Computed values

HSE06 + one-dimensional multiphonon theory predicts that the C_Si–Hf_Si center in β-silicon nitride (#176) (μ_tot(q = 0) = 0 μB, μ_tot(q = -1) = 1 μB) (remark: depends on where the coupling is taken; such values missed their lab check badly, and real capture can be far faster) has a direct multiphonon-emission cross section for conduction-band electron capture at 300 K, q = 0 of 2.4e-21 cm², a direct multiphonon-emission cross section for conduction-band electron capture at 150 K, q = 0 of 2e-21 cm², a direct multiphonon-emission cross section for conduction-band electron capture at 450 K, q = 0 of 4.4e-21 cm², a C_n (300 K, direct multiphonon capture, defect charge q = 0 before capture) of 3.3e-14 cm³/s and an activation energy of the electron capture cross-section near 300 K, charge state 0 of 0.02 eV.
RPBE//rev-vdW-DF2 gives SiH3OCH(CH3)2* → CH3CH(CH3)O* + SiH3* on the Si/Ti-terminated C54-TiSi2(131) surface, indexed with a < b < c (remark: no saddle, as the path falls straight to the products; the top lies below the separated reactants or products) an energy barrier of the proposed pathway from the adsorbed reactant of -0.02 eV and a maximum energy along the proposed reaction path, relative to the gas-phase reactant of -0.73 eV.
hybrid DFT (HSE06) predicts that Sn on Ga's site next to a vacancy of Ga in zinc-blende GaAs (F-43m) (charge -1, spin 1/2, about C1 symmetry, nucleus: As with 4 Ga at 2.45 to 2.48 Å, 4.07 Å from the atom with the most spin, the higher in isotropic coupling's size of 2 such) (remark: probably depends on the cell's size; sensitive to the k-mesh; the isotropic part lacks core polarization; in a test radical the isotropic part was over 25% off the all-electron value) has a ⁷⁵As principal hyperfine coupling constant of smallest magnitude of 2.38 MHz, an intermediate-magnitude principal value of the ⁷⁵As hyperfine tensor of 3.38 MHz and a ⁷⁵As hyperfine principal component A_zz (largest in magnitude) of 60.3 MHz.
DFT (r2SCAN) gives the P_Te–P_Te center in zinc-blende cadmium telluride (#216) (charge +2, C1 symmetry, local vibrational mode: the 2nd highest of 7 found about its light atoms, mainly a stretch of Cd-P) a fraction of the mode's kinetic energy on one of the two P atoms of the defect of 0.83, a proportion of the vibrational mode's kinetic energy carried by the other atom of the defect's P pair of 0.07, a kinetic energy distribution (KED) fraction for one cadmium atom 2.51 Å from the defect's phosphorus of 0.07 and a tilt of the oscillation direction away from ⟨100⟩ for one of the two P atoms of the defect complex of 18 deg.
PBEsol ΔSCF on r2SCAN+rVV10 geometries predicts that a C atom (in C13H17HfO; bonded to 3 H and O) of reacted Hf(MeCp)2Me(OMe) (split into C13H17HfO (on O) and CH3 (on Cu)) on bare Cu2O(111) (coverage 0.81 per nm²) (remark: not checked against measurements; another termination may be more stable; the surface is metastable, as it has a lower form; includes a rearrangement of the slab; other products may be lower) has a core-level C 1s binding-energy shift (relative to C bonded to 3 H and O in gaseous Hf(MeCp)2Me(OMe)) of -0.41 eV.
rev-vdW-DF2 predicts that the reaction Si3H8* → SiH3SiH2* + SiH3* on Ru/Si-terminated CsCl-type RuSi(110) precovered with 6.2 CO per nm² (in-plane cell area 0.97 nm²) (remark: this method missed its lab check on clean surfaces' barriers; it may split as it lands; the barrier may be too high, as the path starts above the reactants' lowest state; the saddle has no imaginary mode on a rigid slab; the surface itself rearranges) has a forward barrier E_a,fwd, referenced to the adsorbed reactant of 1.03 eV.
ωB97M-V//ωB97X-D3(BJ) gives the gas-phase abstraction Ru(CH2CHCH2)2(cod) + H → Ru(cyclo[CH2CH2CHCHCH2CHCHCH])(CH2CHCH2)2 + H2 (cod: 1,5-cyclooctadiene) a transmission coefficient κ (Eckart tunneling, highest TS, 100 °C) of 3, a transmission coefficient κ (Eckart tunneling, highest TS, 200 °C) of 2, a transmission coefficient κ (Eckart tunneling, highest TS, 300 °C) of 1.6 and a transmission coefficient κ (Eckart tunneling, highest TS, 400 °C) of 1.4.
r2SCAN + Kubo-Greenwood on PBEsol geometries gives randomly distributed substitutional Ga on Cu sites in copper (#225) (2.9 defects per 100 lattice sites, static lattice, directionally averaged) a residual (zero-temperature) resistivity of 3.0 μΩ-cm and a specific residual resistivity of the defects ρ_0/c of 1.0 μΩ cm per % of sites.
DD-r2SCAN predicts that Au_Sn in rutile tin dioxide (#136) (lowest-energy structure taken separately for each charge) (remark: not checked against measurements) has a relaxation volume (charge state +1, electron reservoir at the VBM) of -3.6 Å3, a charge-state +1 relaxation volume, Fermi level pinned to the conduction band edge of 5.0 Å3, a strain derivative of the defect formation energy, dE_f/dε, for biaxial tension in the (001) plane, q = +1, E_F at the VBM of 84 meV/% and a formation energy change per unit tensile strain under [100] uniaxial stress, q = +1, E_F at the valence band maximum of 17 meV/%.
harmonic transition-state theory on r2SCAN+rVV10//rev-vdW-DF2 gives the breakdown of surface-bound SiBr2N(CH3)2 to adsorbed N(CH3)2 and SiBr2 fragments on (010)-oriented ScSi (Sc/Si surface termination, unit cell edges c < a < b) (remark: the same calculation in rev-vdW-DF2 missed its lab check on barriers; only an estimate, as no saddle converged; further bonds break past the saddle) a base-10 logarithm of the forward reaction rate constant in s⁻¹ at 200 °C of 5.6, a base-10 logarithm of the forward reaction rate constant in s⁻¹ at 300 °C of 6.9, a base-10 logarithm of the forward reaction rate constant in s⁻¹ at 400 °C of 7.9 and a common logarithm of the rate constant of the back reaction in s⁻¹ per site, at 300 °C and unit coverages of 0.5.
rev-vdW-DF2 gives the band of the Mo-H stretch of MoH bonded to two N and O (one mode per cell) at the reacting site after the step O-Mo(NMe2)3* → O-MoH(NMe2)2* + MeN=CH2 (earlier: Mo(NMe2)4 binds at O-H and loses NMe2 as HNMe2) on α-cristobalite SiO2(101) surface with 4.9 single silanol groups per nm² (in-plane cell area of 1.6 nm²) (remark: the product may have lower forms) a mean bond length ⟨r⟩ of the stretching bonds of 1.732 angstrom.
hybrid DFT (HSE06) gives Ir_In in bixbyite indium(III) oxide (#206) (charge +3, spin 3/2, on the In site with 6 O at a mean 2.18 Å, about S6 symmetry, nucleus: In with 6 O at 2.09 to 2.38 Å, 3.4 Å from the atom with the most spin, mean of 6 alike) (remark: the isotropic part lacks core polarization) a principal ¹¹⁵In hyperfine coupling constant of smallest magnitude of 2.75 MHz, a ¹¹⁵In A-tensor principal component (middle in magnitude) of -4.99 MHz and a largest-magnitude principal component of the indium-115 hyperfine interaction of -6.43 MHz.
PBEsol on r2SCAN geometries gives one impact of a neutral 25 eV Ar atom on bare Si(100), with buckled dimers (p(2×2)) (incident at 75° from the normal, on a line that passes 0.90 Å from Si at the top and 1.96 Å from Si 0.7 Å below the top, slab at 0 K) (remark: not checked against measurements; one trajectory, not a mean; too near zero to tell its sign) a total-energy difference, final state (relaxed slab, departed species at rest) minus initial state (undisturbed slab, free projectile) of 0.11 eV.
LAK on r2SCAN geometries gives an In atom (bonded to 4 O; to 6 O without the defect; 2.21 Å from the defect) at an O vacancy (charge 0; the missing O was bonded to 2 In, 1 Ga and 1 Zn; nearest metals Ga at 1.4 Å, In at 2.0 Å, In at 2.2 Å, Zn at 2.6 Å and Ga at 3.2 Å) in amorphous multicomponent oxide with In, Ga and Zn cations in a mole ratio of 3:1:1 (remark: such values missed their lab check, which had only other elements; a learned potential made the glass; it may ionize in a larger cell; the sign means little, as η is near 1) a ¹¹⁵In NQCC (C_Q) of 276 MHz.
ωB97M-V//r2SCAN+rVV10 predicts that the reaction La* + 3 F* + 3 NH3(g) → La vacancy + La(NH2)3(g) + 3 HF(g) at a top La atom (originally bonded to 9 F) on LaF3(0001) (1.33 nm² cell) (remark: r2SCAN+rVV10 missed its lab check on which materials etch) has an overall energy of reaction per atom etched of 11.16 eV.
ωB97M-V/SMD//B3LYP-D4 gives the first intermediate in the aqueous cleavage of the Si-N bond of Si(NH2)F2-NHSiH3 (a cluster model of silicon nitride) by OH⁻ with N(CH3)4⁺ (3 further explicit waters, etchant at 1 mol/L, its parts already together, associative path; at this point: adduct) a Wiberg bond index of the Si–N bond to the leaving group of 0.74, an IAO charge on the central Si atom of 1.85 e, a q_IAO(leaving N) of -1.18 e and a bond order (Wiberg) of the new Si–O linkage of 0.66.